DFT results

Task: estimate the r2SCAN+U result for cubic double perovskite Sr2NiIrO6.
Answer: volume 12.2 Å³/atom

Task: estimate the HSE06 result for Tl2Np2O7 (space group C2/m, no. 12).
Answer: computed band gap 2.74 eV